## Si₆CSn₃Ge₂ in C2
DFT-LDA results
remark: doubtful: it includes the strain energy of another functional's geometry
ΔE_mix vs. C2 Si₆CGe₅ and C2 Si₆CSn₅: 51.33 meV per atom